{"compound": "trigonal Mn2Rh3Sb (10-10) surface", "space_group": "P-3m1", "system": "7.5 Å film", "method": "PBEsol", "E_surf [J m⁻²]": 1.80}
{"compound": "hexagonal MgNi2In", "space_group": "P63/mmc", "method": "PBEsol", "softest optical mode frequency at q = 0 (negative if unstable) [cm⁻¹]": 88.45}
{"compound": "HfCrS2Te2", "space_group": "P2/m", "method": "rev-vdW-DF2", "largest local spin magnetic moment μ_spin [μB]": 2.602}
{"compound": "Co4Cu", "system": "(110) film, about 12 Å thick ({210} on the underlying cubic axes), with Ni for the outermost Co", "method": "r2SCAN", "N(E) within ~0.2 eV of EF [states/eV per atom]": 0.786, "DOS spin polarization near EF [%]": -67.81, "largest local spin magnetic moment μ_spin [μB]": 2.031}
{"compound": "orthorhombic NbMo3S4Se4", "space_group": "Pmm2", "system": "neutral selenium on the molybdenum site (SeMo) (site 1 of 3), 24-atom cell", "method": "rVV10", "N(E) within ~0.4 eV of EF [states/eV per atom]": 0.504}
{"compound": "high-pressure clinoenstatite (MgSiO3)", "space_group": "C2/c", "system": "Sb substituting for Si, 1 in 12", "method": "PBEsol+D3", "M_tot per cell [μB]": 1, "largest local spin magnetic moment μ_spin [μB]": 0.297}
{"compound": "Zr3AlC2 MAX phase", "space_group": "P63/mmc", "method": "LDA", "N(E) within ~0.4 eV of EF [states/eV per atom]": 0.337}
{"compound": "LiAlSi2O6", "space_group": "C222", "method": "HSE06", "calculated largest gap near EF [eV]": 6.831, "calculated energy gap between occupied and unoccupied states [eV]": 6.831}
{"compound": "monoclinic Pb2Sn4S3Se3", "space_group": "P2/m", "method": "r2SCAN", "length of lattice vector a [Å]": 7.306, "b-axis lattice constant [Å]": 4.224, "unit cell dimension c [Å]": 10.35, "crystallographic density Dx [g/cm^3]": 6.356, "average nearest-neighbour interatomic distance [Å]": 2.956, "conventional unit cell angle β [°]": 90.04}
{"compound": "LaCoIrGe2", "space_group": "I-4m2", "system": "(100) surface, 8.2 Å film", "method": "r2SCAN+rVV10", "N(E) within ~0.2 eV of EF [states/eV per atom]": 0.541}
{"compound": "monoclinic Y6Ge3Se2Te", "space_group": "C2/m", "system": "neutral selenium monovacancy (VSe), 36-atom cell, from the pure elements", "method": "PBEsol", "defect formation energy [eV]": 4.54}
{"compound": "orthorhombic TaPtTe5", "space_group": "Cmcm", "system": "free-standing 2D crystal, 1 layer", "method": "r2SCAN+D3(BJ)", "heat of formation [eV atom⁻¹]": -0.29}
{"compound": "BaIr2PdGa4", "space_group": "R-3m", "system": "(11-20) surface, 4.3 Å film", "method": "r2SCAN", "work function Φ [eV]": 3.42}
{"compound": "monoclinic Ag2Al", "space_group": "C2/c", "method": "r2SCAN+rVV10", "V/N [Å³/atom]": 16.2}
{"compound": "L12 TiCo3", "space_group": "Pm-3m", "system": "arsenic replacing cobalt (AsCo), 1 in 24", "method": "PBEsol+DMFT", "max. long-lived d moment (PM state) [μB]": 0.360, "max. instantaneous d moment [μB]": 1.613}
{"compound": "monoclinic LiBaBO3", "space_group": "P21/c", "method": "SCAN+rVV10", "calculated largest gap near EF [eV]": 4.948, "calculated energy gap between occupied and unoccupied states [eV]": 4.948}
{"compound": "orthorhombic V3Cu (010) surface", "space_group": "Cmmm", "system": "5.8 Å film", "method": "r2SCAN", "calculated VBM–CBM gap [eV]": 0.00}
{"compound": "tetragonal magnesium indium selenide", "space_group": "P-42m", "method": "M05", "calculated largest gap near EF [eV]": 3.089, "calculated energy gap between occupied and unoccupied states [eV]": 3.089}
{"compound": "Y2ZnIn", "system": "(110) film, about 10 Å thick", "method": "PBEsol", "N(E) within ~0.2 eV of EF [states/eV per atom]": 0.997}
{"compound": "rhombohedral CdZn3Se2Te2", "space_group": "R3m", "method": "HISS", "calculated VBM–CBM gap [eV]": 1.81}
{"compound": "ZrF4", "system": "neutral Zr vacancy in a sheet, 40-atom cell", "method": "optB88-vdW", "M_tot per cell [μB]": 4, "largest local spin magnetic moment μ_spin [μB]": 0.496}
{"compound": "NiGe", "space_group": "P4/nmm", "system": "(001) surface, 4.8 Å film", "method": "PBEsol", "E_surf [J m⁻²]": 1.15}
{"compound": "tetragonal TiVSn", "space_group": "I4/mmm", "method": "PBEsol", "calculated VBM–CBM gap [eV]": 0.00}
{"compound": "cubic ScHfPtPd", "space_group": "F-43m", "system": "neutral scandium monovacancy (VSc), 32-atom cell, from the pure elements", "method": "PBEsol", "defect formation energy [eV]": 2.27}
{"compound": "NiPtSi2", "space_group": "Pmn21", "method": "HSE06", "heat of formation [eV atom⁻¹]": -0.65}
{"compound": "rhombohedral Ca3MgPd8", "space_group": "R3m", "method": "mBEEF", "N(E) within ~0.4 eV of EF [states/eV per atom]": 0.566}
{"compound": "Ba2CdB2O6", "system": "(100) surface slab, about 8 Å thick, with Pb for the outermost Ba", "method": "LDA", "ionization potential [eV]": 5.87}
{"compound": "tetragonal W4Rh5Zn (101) surface", "space_group": "P4/mmm", "system": "8.2 Å film", "method": "PBEsol", "work function Φ [eV]": 4.39}
{"compound": "orthorhombic Zr3AlO", "space_group": "Cmcm", "method": "PET-OMat-S (machine-learned potential)", "bulk modulus [GPa]": 128}
{"compound": "LaAg2Al2", "space_group": "P4/nmm", "system": "(100) surface, 11.0 Å film", "method": "PBEsol", "calculated VBM–CBM gap [eV]": 0.00}
{"compound": "Cs4RbCuO2Se", "space_group": "P4/mmm", "system": "K substituting for Rb, 1 in 4", "method": "PBEsol", "ΔE_sub [eV]": 0.00}
{"compound": "orthorhombic MgHg2Te3 (100) surface", "space_group": "Cmc21", "system": "6.9 Å film", "method": "HISS", "calculated minimum direct band gap [eV]": 2.754}